Simulation summary

compound; method; remark; valence band offset E_v(film) − E_v(substrate) [eV]; conduction band offset E_c(film) − E_c(substrate) [eV]
Mg₄Nb₂O₉(0001) deposited on InAs(111)A; r2SCAN+rVV10 with HSE06 band edges; -; -3.61; 1.34
Si(111) deposited on PtS(101); r2SCAN+rVV10 with HSE06 band edges; -; 0.0663; -0.385
Bi₂Se₃O₁₀(100) deposited on AlP(100); r2SCAN+rVV10 with HSE06 band edges; -; -1.54; 0.883
InSe(0001) (P6₃/mmc) deposited on MgGeAs₂(110); r2SCAN+rVV10 with HSE06 band edges; -; -0.361; -0.752
RbSmSe₂(0001) deposited on BaHCl(001); r2SCAN+rVV10 with HSE06 band edges; 4f levels left out; 3.97; 2.05
InSb(110) deposited on MoO₃(100); r2SCAN+rVV10 with HSE06 band edges; -; 2.97; -0.150
Zn₂V₂O₇(110) deposited on BaMoO₄(101); r2SCAN+rVV10 with HSE06 band edges; -; 0.0997; -1.97
Cmcm BaPdS2(010) on P63/mmc InSe(0001); r2SCAN+rVV10 with HSE06 band edges; -; 0.517; 0.598